DFT results

Lu3Si5/GaSb(100) was studied in r2SCAN with HSE06 band edges (remark: this method failed a lab check: a barrier's change between two contacts on one III–V crystal; this method failed a lab check: a barrier's change between two nitrides or other such compounds on Si or Ge), where its electron barrier height equals 0.24 eV and its hole barrier height equals 0.30 eV.